Calculated properties

ordered In0.5Al0.5Sb (I-42d, tetragonal)
functional: r²SCAN+rVV10
mean Bader charge on indium atoms: 0.53 e
mean Bader charge on aluminum atoms: 1.80 e
mean Bader charge on antimony atoms: -1.17 e

Ca1 Cu3 Ga2 O12 Sb2 (Pn-3, cubic)
functional: r²SCAN shifted to the HSE06 gap
direct absorption onset at α = 10 μm⁻¹: 4.37 eV
α_dir(589 nm): 0.00 per μm
theoretical maximum power conversion efficiency of a 0.5 μm thick solar cell from direct absorption: 0.5 %

Pd1 Pt2 Ti2 (P4/mbm, tetragonal)
functional: r²SCAN
L*: 77
colour parameter a*: 0.00
b* (CIELAB color): 3
chroma C*: 3

Pd4 Th3 (R-3, rhombohedral)
functional: r²SCAN
L*: 76
colour parameter a*: 1
b* (CIELAB color): 6
chroma C*: 6

La4 Se5 Sr1 (C2/m, monoclinic)
functional: r²SCAN+rVV10
interband imaginary permittivity ε″ at 0.5 eV: 64
interband imaginary permittivity ε″ at 0.75 eV: 16
interband imaginary permittivity ε″ at 1 eV: 6.0
interband imaginary permittivity ε″ at 1.25 eV: 3.1
interband imaginary permittivity ε″ at 1.5 eV: 2.3
interband imaginary permittivity ε″ at 2 eV: 2.5

Mg1 Sn1 Zr2 (P4/mmm, tetragonal)
functional: r²SCAN
Zr 4d orbital occupancy per atom: 3.3
occupied Zr 4d band center relative to the Fermi level: -1.53 eV
Sn 5s orbital occupancy per atom: 1.4
occupied Sn 5s band center relative to the Fermi level: -8.15 eV
Sn 5p orbital occupancy per atom: 3.4
occupied Sn 5p band center relative to the Fermi level: -2.95 eV

FrNbTe3 (P63mc)
functional: r²SCAN+rVV10
interband imaginary permittivity ε″ at 3 eV: 8.6
interband imaginary permittivity ε″ at 5 eV: 6.1

Al3 Cu1 V12 (Pmmm, orthorhombic)
functional: r²SCAN
formation energy: -0.12 eV/atom